Computed values

compound  space group  case  functional  result
tetragonal Cs4 Cu1 O2 Rb1 Se1  P4/mmm  -  LDA  conduction-band effective mass 0.45 mₑ
monoclinic LiO2 (lithium superoxide)  P21/c  -  LDA  calculated minimum direct band gap 0.322 eV
tetragonal ordered GaSb0.375As0.625  I-4m2  -  r²SCAN  density ρ 5.391 g/cm³; average nearest-neighbor distance 2.503 angstrom; length of lattice vector a 8.266 angstrom; c-axis lattice parameter 11.70 angstrom; mean As–neighbor distance (4 nearest neighbors) 2.492 angstrom; mean Sb–neighbor distance (4 nearest neighbors) 2.601 angstrom
monoclinic Pb2 S1 Se4 Te1 Zn4  Cm  with the lattice vectors of Zn4Hg2Se4TeS  HSE06  calculated minimum direct band gap 1.235 eV
orthorhombic Al4 Ba1 Ca1 Pd2  Amm2  -  WC  near-Fermi-level density of states (DOS, window half-width ≈ 0.2 eV) 0.416 states/eV per atom
tetragonal As2 Cs1 Mg2 Rb1  P4mm  -  PET-MAD-S 1.6 (machine-learned potential)  G_VRH 16.79 GPa; E_Hill 40.27 GPa; elastic constant C11 60.44 GPa; elastic constant C12 5.53 GPa; elastic constant C13 12.89 GPa; elastic constant C33 27.28 GPa
tetragonal Cd1 Cs1 Na1 Se2  I-4m2  -  BLYP  direction-averaged hole mass m_h (harmonic mean) 0.716 mₑ
tetragonal MgS (magnesium monosulfide)  P4/nmm  -  LDA  calculated band gap E_g 2.10 eV